DFT results

TlHg₃Se₂ in C2/m, No. 12 / HSE06 / computed band gap 0.19 eV
Mg₁₆SbS₁₅ in Fmm2, No. 42 / r²SCANh / density 2.21 g/cm³ / energy above competing phases 89 meV/atom
As2Te2Se in R-3m / r²SCAN+D4 / shear modulus 22 GPa / Young's modulus 53 GPa
Ti₂Ge in I4/mcm, No. 140, (332) facet / r2SCAN / work function 4.19 eV
SrZrP₂ in R-3m, No. 166 / r2SCAN / bulk modulus 81 GPa
Ba₆Tb₂Al₄O₁₅ in P2/c, No. 13 / r2SCAN / volume 15.8 Å³ per atom
GdNi2Sn in Fm-3m, (210) surface / r2SCAN / surface energy 1.19 J/m²
nordenskiöldine (CaSn(BO₃)₂) / derived from a search for surface states (r²SCAN) (remark: may differ on a face or cut of like energy) / share of the crystal's semilocal gap that the face keeps 88 %